DFT results

r2SCAN+rVV10 gives a surface O atom (bonded to Si, and to Sb of the adsorbate; 0.4 Å below the adsorbate-free surface's top heavy atom) beside the adsorbed product of the step O-Sb(NMe2)2* + H2O → O-Sb(NMe2)(OH)* + HNMe2 (earlier: Sb(NMe2)3 binds at O-H and loses NMe2 as HNMe2) on (101) surface of α-cristobalite SiO2 with a single-silanol density of 4.9 nm⁻² (adsorbed at an areal density of 0.61/nm²) (remark: the product may have lower forms) a bond length O-Si of 1.61 Å and a bond length O-Sb (to the adsorbate) of 1.95 Å. HSE06 on r2SCAN geometries predicts that a Ga atom (bonded to 4 O; 3.39 Å from the defect) at an O vacancy (charge +2; the missing O was bonded to 2 In and 1 Ga; nearest metals Ga at 2.1 Å, In at 2.2 Å, In at 2.4 Å, Ga at 2.9 Å and Ga at 3.4 Å) in amorphous oxide of In and Ga in the atomic ratio 1:2 (remark: such values missed their lab check; a learned potential made the glass) has a quadrupole coupling C_Q of ⁷¹Ga of 21.5 MHz. HSE gives O interstitial near the amorphous Al2O3/amorphous In3GaZn2O8 interface (2.3 Å into a-Al2O3 from interface 1, q = +2: 2 O neighbours, q = -2: 1 Al + 1 In + 1 Zn neighbours) (remark: one site in one model; the defect moves or rebonds away from this site; its depth differs with its charge; this method missed its lab check) a transition level above valence band of amorphous Al2O3 (0/-2) of 1.72 eV and a transition level below conduction band of amorphous Al2O3 (0/-2) of 3.72 eV. LC-ωPBE-D3(BJ)/SMD//B3LYP-D4 gives the oxidation of the Si-Si bond in the silicon cluster model SiH(OH)2-SiH3 by H2SO5 in aqueous solution (+3 explicit H2O, [preassociated etchant] = 1 M, one-step oxidation) (remark: this method missed its lab check) a Gibbs energy barrier at 25 °C (largest rise from the reactants or any minimum reached first) of 82.0 kJ/mol and a log10 of the Eyring rate per bond in s⁻¹ (25 °C, 1 mol/L of preassociated etchant) of -1.6. ωB97X-D3(BJ) predicts that the reactant complex of the gas-phase ligand exchange HfH3F + BH3 → HfH4 + BH2F (singlet) has a B-F distance (bond that the reaction forms) of 3.61 Å and a B-F Mayer bond order (bond that the reaction forms) of 0.00. HSE predicts that the Ni_Ge defect in tetragonal GeO2 (charge -1, spin 1/2, about D2h symmetry, nucleus: O with 2 Ge at 1.81 Å and 1 Ni at 2.00 Å, 2.0 Å from the atom with the most spin, mean of 2 alike) has a net p spin on the atom (in its PAW sphere) of 0.052 electrons. r2SCAN+rVV10 gives a short-circuited TiN(111)/HfO2(001)/TiN(111) capacitor with a polar Pca2_1 film and Ti-terminated electrodes (8 cation planes thick, rock-salt TiN strained to fit the film, abrupt single-domain model, polarization counted from cubic fluorite, with 1/2 O removed and 1/2 N added for each outermost cation at its top interface, at the bottom electrode) (remark: this method missed its lab check; a band edge is near the Fermi level in r2SCAN+rVV10, so carriers may spill into the film; includes any change in the interface's bonding) an effective screening length of -0.022 Å. r2SCAN with a full core hole gives an O atom (neighbours Ga at 1.86 Å (which has 4 O), Zn at 1.97 Å (5 O), Zn at 2.03 Å (4 O), Zn at 2.07 Å (4 O)) in a-InGaZnO (In:Ga:Zn = 1:3:6) (pristine, quenched model 6, 1 eV broadening, energies calibrated against the measured ZnO peak) (remark: not checked against measurements; a learned potential made the glass) a peak cross-section of the O K-edge absorption (the only peak) of 1.24 Mb. r2SCAN with a full core hole gives an O atom (neighbours Ga at 1.89 Å (which has 5 O), Ga at 1.93 Å (5 O), In at 2.05 Å (5 O)) in amorphous oxide of In and Ga in the atomic ratio 1:5 (no defects, quench no. 3, restructured to lower energy, spectral broadening 1 eV, energy calibration based on the experimental peak position of ZnO) (remark: not checked against measurements; a learned potential made the glass) a peak cross-section of the O K-edge absorption (1st of 3 peaks) of 1.14 Mb, a peak cross-section of the O K-edge absorption (2nd of 3 peaks) of 0.96 Mb and a peak cross-section of the O K-edge absorption (3rd of 3 peaks) of 0.66 Mb. r2SCAN+rVV10 predicts that Pca2₁ Hf0.5Zr0.5O2 with 3.12% Ba on cation sites, compensated by vacancies on 1.56% of O sites (-1% biaxially strained (001) film, disorder represented by a single Zr16Hf15BaO63 SQS, concerted polarization flip along the tetragonal pathway) (remark: not checked against measurements) has a switching barrier of 66.9 meV per formula unit, an energy of the reversed state relative to the start, with the dopants left in place of 55.4 meV per formula unit and a spontaneous polarization (half the charge switched along c) of 49.6 μC/cm². HSE06 on r2SCAN geometries predicts that an In atom (bonded to 5 O; 2.88 Å from the defect) at interstitial H (charge -1; as H on metal; nearest metals In at 1.9 Å, In at 2.7 Å, In at 2.9 Å, In at 3.1 Å and In at 3.2 Å) in amorphous In2O3 (remark: such values missed their lab check, which had only other elements; a learned potential made the glass; usually not the lowest form at this charge) has a quadrupole coupling C_Q of ¹¹⁵In of -217 MHz. r2SCAN+rVV10//rev-vdW-DF2 gives the reaction CH2CHCH2* + O* → CH2CHCH* + OH* on the Rh(100) surface (remark: not checked against measurements) a reaction energy (each species adsorbed separately) of -0.18 eV. r2SCAN+rVV10 gives polar orthorhombic (Pca21) HfO2 with Al on 3.12% of the cation sites and P on 3.12% of the cation sites (σ = 0, single SQS configuration, Hf30AlPO64) (remark: a more distorted form of the stress-free polar phase is lower) an effective coordination number of Al of 5.0, a mean bond length of Al of 1.937 Å, an effective coordination number of Hf of 6.5, a mean bond length of Hf of 2.121 Å, an effective coordination number of P of 4.0 and a mean bond length of P of 1.570 Å. r2SCAN-D4//rev-vdW-DF2 gives solid Fe(C8H13SeSi)(C5H5) (C8H13SeSi has SMILES C[Si](C)(C)[Se]c1ccc[cH-]1) (orthorhombic molecular crystal, Pnma (No. 62), Z = 4) (remark: the same calculation in rev-vdW-DF2 missed its lab check on differences between like compounds) a static sublimation energy (no vibrations) of 100.7 kJ/mol, a sublimation enthalpy at 298 K of 95.6 kJ/mol and a D4 dispersion part of the static sublimation energy of 67.7 kJ/mol. r²SCAN gives an O atom (bonded to 3 Ga; 3.56 Å from the defect) at an O vacancy holding one H (charge -1; as H on metal; the missing O was bonded to 2 Ga and 1 Zn; nearest metals Zn at 1.7 Å, Ga at 1.7 Å, Ga at 2.1 Å, Zn at 3.4 Å and Ga at 3.5 Å) in amorphous oxide of Ga and Zn in the atomic ratio 1:1 (remark: not checked against measurements; a learned potential made the glass; metals trap two of the electrons; without the cell's charged background, about 0.2 eV higher per unit of positive charge; with the core hole its sign may differ) an initial-state O 1s binding-energy shift (relative to its element's mean in the defect-free film) of 0.26 eV and an initial-state O 1s binding-energy shift (relative to the same atom without the defect) of -0.13 eV. HSE06 on r2SCAN+rVV10 geometries gives Hf0.5Zr0.5O2, tetragonal, S.G. P42/nmc, cation sites 6.25% Ba and 6.25% W (σ = 0, single SQS configuration, Hf14Zr14Ba2W2O64) (remark: the same calculation in r2SCAN+rVV10 missed its lab check; the tetragonal cell is distorted, and is tetragonal only on average) an energy relative to the polar Pca21 phase of -16.5 meV per formula unit. r²SCAN predicts that an interfacial N dangling bond backed by three Ga, with F added, in HfO2/GaN(0001) (1.2 Å deep in GaN, interface 2, N-face (000-1) GaN/HfO2) (remark: one site in one model; shallow levels aren't counted; a lower structure may be missing; the passivant doesn't stay bonded at the defect; the defect moves or rebonds away from this site; its depth differs with its charge) has a stable charge with the Fermi level at the VBM of GaN of -1 e and a stable charge with the Fermi level at the CBM of GaN of -2 e. HSE predicts that a vacancy on an O site with N incorporated, near the interface of SiO2 on Si(001) (structure model 3) (distance from interface 1 into the amorphous SiO2: 0.4 Å) (remark: one site in one model; the defect moves or rebonds away from this site; its rebonding leaves an atom further out short of a bond) has a net spin moment (charge state 0) of 1 μB, a length of the N atom's shortest bond, to Si (charge state 0) of 1.737 Å, an intrinsic atomic orbital (IAO) charge of the N atom (charge state 0) of -1.10 e and a largest Hirshfeld spin of one atom, on Si (charge state 0) of 0.49 μB. r²SCAN gives SiC (space group P6_3mc) (6H polytype, pure shear stress on the (10-10) plane in the [-12-10] direction) a strain energy (at 21% shear strain) of 264.7 meV/atom, a strain energy (at 24.5% shear strain) of 346.0 meV/atom, a strain energy (at 28% shear strain) of 431.4 meV/atom, a strain energy (at 31.5% shear strain) of 517.6 meV/atom and a strain energy (at 35% shear strain) of 602.4 meV/atom. r2SCAN+rVV10 with HSE06 band edges predicts that the Mo_i defect in stibnite Sb2S3 (dopant-favourable growth limit, μ_Mo − μ_Mo(elemental) = -1.92 eV) (remark: a lower state may be missing; an unsure finite-size correction; not checked against measurements) has a formation energy with Fermi level at valence band top (charge +6) of -1.87 eV. r2SCAN+rVV10//rev-vdW-DF2 gives the reaction Ti(CH3)Cl3* → Ti(CH3)Cl2* + Cl* on Al-terminated γ-TiAl(110) precovered with 8.8 Cl per nm² (1.37 nm² cell) (remark: the same calculation in rev-vdW-DF2 missed its lab check on clean surfaces' barriers; the surface itself rearranges; the layer rearranges into a lower form than its reference; an adsorbed state may be short-lived; counts from the reactant's rearranged layer; the top may be too high, as its layer is in a higher form than the reactant's; the search may have missed a lower arrangement of the layer; may include a further rebuilding of the surface; the layer is metastable; only an estimate, as no saddle converged; the slab's lower magnetic state isn't used) an activation barrier from the adsorbed reactant of 2.68 eV. HSE gives F on O's site next to interstitial H in alpha-Al2O3 (space group R-3c) (net spin 1 μB at charge +3 and 0 μB at charge +2, in a metastable form at charge +3) (remark: the pair isn't bound at some charges) a mass-weighted displacement ΔQ between the charge states (+3/+2) of 1.62 amu^½ Å and a largest displacement of an atom between the charge states (+3/+2) of 0.16 Å. r²SCAN gives an O atom (bonded to 2 In and 1 Ga; 2.82 Å from the defect) at interstitial H (charge +1; as a hydroxyl; nearest metals Ga at 2.5 Å, In at 2.6 Å, In at 2.7 Å, Ga at 2.9 Å and Zn at 3.0 Å) in a-InGaZnO (In:Ga:Zn = 1:1:2) (remark: such values missed their lab check; a learned potential made the glass) a quadrupole coupling C_Q of ¹⁷O of 5.32 MHz and a field-gradient asymmetry η of 0.56. r2SCAN+rVV10//rev-vdW-DF2 gives H loss from cyclo[C(CO)CHCHCHCH]* to the surface, giving cyclo[C(CO)CCHCHCH]* + H*, on Pt(111) (remark: not checked against measurements) a reaction energy (each species adsorbed separately) of 0.59 eV. HSE predicts that Mg on Al's site next to a vacancy of N in wurtzite AlN (space group P63mc) (charge +1, spin 1/2, about Cs symmetry, nucleus: Al with 4 N at 1.84 to 1.90 Å, 3.16 Å from the atom with the most spin) has a quadrupole coupling eQVzz/h of ²⁷Al of -4.39 MHz, a field-gradient asymmetry η of 0.53, a net spin on the atom (in its Voronoi cell) of 0.004 electrons, a net s spin on the atom (in its PAW sphere) of 0.001 electrons and a net p spin on the atom (in its PAW sphere) of -0.001 electrons. GGA-PBEsol predicts that Zn-Ge co-doped wurtzite GaN with 25% Zn and 25% Ge on the cation sites (cell relaxed to zero stress, single Ga24Zn12Ge12N48 SQS, all units switched together via the layered hexagonal phase) (remark: not checked against measurements) has a switching barrier of 428.8 meV per formula unit, an energy of the reversed state relative to the start, with the dopants left in place of 8.9 meV per formula unit and a spontaneous polarization (half the charge switched along c) of 134.1 μC/cm². RPBE on r2SCAN geometries gives Sb migration by the vacancy mechanism in CuAl2 (space group I4/mcm) (on Al's site, paired with a vacancy of Al) (remark: not checked against measurements; an upper bound; activation energies built on it missed their lab check) a migration barrier (along [001]) of 0.68 eV, a upper bound on the migration barrier (within the (110) plane) of 0.76 eV, a upper bound on the migration barrier (in all three dimensions) of 0.92 eV and a top of the highest hop in which the guest moves (above the lowest guest-vacancy pair) of 0.57 eV. r²SCAN predicts that the recoil ejection of SiO from the surface of Si3N4 (β phase) (10-10), bare prior to replacing 2 N with 3 O (3.0 per square nanometre) (outward-normal kick to the whole SiO group incl. shared ligands, 1 Si-N, 2 Si-O and 1 O-Si bonds to the surface, Si 1.04 Å below the highest atom, 1.32 nm² cell, 0 K) has a mean Bader charge of the N bonded to it (before the kick) of -2.28 e, a mean Bader charge of the O bonded to it (before the kick) of -1.59 e and a mean Bader charge of the Si bonded to it (before the kick) of 3.15 e. DD-RSH-CAM predicts that the K_Ga defect in GaInZnO4 (space group R3m) (remark: the host's gap may be too wide) has a transition level above valence band (0/-1) of 1.90 eV and a transition level below conduction band (0/-1) of 2.58 eV. LAK on r2SCAN geometries gives the Ia-3 phase of In2O3 in which sulfur substitutes for 4.17% of the oxygen atoms (1.9×10²¹ dopants per cm³) (non-SOC calculation, ordered array of neutral impurities, host at its undoped r2SCAN lattice constants) (remark: the same calculation in HSE06 missed its lab check; other states lie between the host-like edges) a calculated change in the band gap on doping (between the host-like band edges) of 0.180 eV. ωB97M-V/SMD//B3LYP-D4 with no outer waters gives [Sn(C2H3N3)(H2O)3]²⁺(aq) + C2H3N3(aq) ⇌ [Sn(C2H3N3)2(H2O)3]²⁺(aq) (ligand, in any protonation state: 1,2,4-triazole) (remark: this method missed its lab check; the method's mean absolute error on like measurements is 9.3 log units) a log10 of the binding constant at 25 °C of -1.1 and a standard Gibbs energy of reaction at 25 °C of 6.4 kJ/mol. r2SCAN ΔSCF on r2SCAN+rVV10 geometries predicts that a Xe atom (no bond to the surface) of reacted XeF2 (split into Xe (with no bond to the surface) and 2 × F (on Ge)) on H-covered Ge(100)-p(2×1) with all dimers doubly occupied (one H per dimer Ge) (adsorbed at an areal density of 0.78/nm²) (remark: not checked against measurements; other products may be lower) has a core-level Xe 3d5/2 binding-energy shift (relative to Xe bonded to 2 F in gaseous XeF2) of -4.57 eV, an initial-state part of the Xe 3d5/2 shift (relative to Xe bonded to 2 F in gaseous XeF2) of -3.24 eV and a final-state (screening) part of the Xe 3d5/2 shift (relative to Xe bonded to 2 F in gaseous XeF2) of -1.33 eV.